Calculations on a neutral carbon antisite on the silicon site (C_Si) (next to 4 Si) in Sn3Si4C3 (Cm) (30-atom simulation cell, with respect to the elemental phases) with DFT (r2SCAN) yield a formation energy of 0.24 eV.
With r2SCAN+SOC, we obtain for a neutral rhodium vacancy (V_Rh) (5-fold site) in LaRh2P2 (I4/mmm) (30-atom simulation cell, with respect to the elemental phases) (remark: doubtful: it includes the strain energy of another functional's geometry) a formation energy of 2.28 eV.
With r2SCAN+D3(BJ), we obtain for a neutral Te-on-Se antisite (site 2 of 2) in a sheet of ReSeTe (36-atom cell, from the pure elements) (remark: doubtful: it includes the strain energy of another functional's geometry) a formation energy of 0.56 eV.
Calculations on a neutral scandium antisite on the aluminum site (Sc_Al) in YSc2Al (P4/mmm) (32-atom simulation cell, with respect to the elemental phases) with r2SCAN+SOC (remark: doubtful: it includes the strain energy of another functional's geometry) yield a formation energy of 1.64 eV.
Calculations on a neutral platinum vacancy (V_Pt) (9-fold site) in Pt3Sn2 (Cmcm) (30-atom host supercell, Pt-rich regime) with hybrid DFT (HSE06) (remark: doubtful: it includes the strain energy of another functional's geometry) yield a formation energy of 1.24 eV.
With vdW-DF-cx, we obtain for neutral interstitial palladium (Pd_i) in Rb2PdF3Cl (Amm2) (28-atom simulation cell, with respect to the elemental phases) (remark: doubtful: it includes the strain energy of another functional's geometry) a formation energy of 1.88 eV.
With SOGGA, we obtain for a neutral Zn-on-Mg antisite (4-fold site) in Mg5Zn4Al4 (P-1) (26-atom cell, from the pure elements) (remark: doubtful: it includes the strain energy of another functional's geometry) a formation energy of 0.07 eV.
With r2SCAN+rVV10, we obtain for a neutral iridium antisite on the zinc site (Ir_Zn) (site 2 of 2) in TaIrZn2 (I-4m2) (32-atom simulation cell, with respect to the elemental phases) a formation energy of -0.40 eV.
With hybrid DFT (HSE06), we obtain for a neutral tungsten antisite on the silicon site (W_Si) (site 4 of 5) in W4MoGe5Si5 (Cm) (30-atom simulation cell, with respect to the elemental phases) (remark: doubtful: it includes the strain energy of another functional's geometry) a formation energy of 3.66 eV.
Calculations on a neutral sodium vacancy (V_Na) in Na2ZrF6 (P-31m) (27-atom simulation cell, with respect to the elemental phases) with DFT (LDA) (remark: doubtful: it includes the strain energy of another functional's geometry) yield a formation energy of 7.19 eV.
With SevenNet-l3i5+D3(BJ) (machine-learned potential), we obtain for a neutral selenium vacancy (V_Se) (6-fold site) in BaCaZnSe3 (Cmcm) (36-atom simulation cell, with respect to the elemental phases) a formation energy of 3.48 eV.
Calculations on a neutral iodine vacancy (V_I) (next to 1 Zr) in CuZrI6 (C2) (32-atom simulation cell, with respect to the elemental phases) with rVV10 yield a formation energy of 1.02 eV.
Calculations on a neutral silver antisite on the gold site (Ag_Au) (next to 4 Ag and 8 Au) in Au2Ag (I41/amd) (24-atom host supercell, Au-rich regime) with DFT-PBEsol yield a formation energy of 0.08 eV.
With PET-OMat-S (machine-learned potential), we obtain for a neutral gallium vacancy (V_Ga) in LaY2Ga6 (P-31m) (27-atom simulation cell, with respect to the elemental phases) a formation energy of 1.63 eV.
Calculations on a neutral hydrogen vacancy (V_H) in Fr2PdH6 (Fm-3m) (36-atom simulation cell, with respect to the elemental phases) with MS0 (remark: doubtful: it includes the strain energy of another functional's geometry) yield a formation energy of 1.03 eV.
With DFT-PBEsol, we obtain for a neutral zinc vacancy (V_Zn) in ZnWF6 (R-3) (32-atom simulation cell, with respect to the elemental phases) a formation energy of -1.78 eV.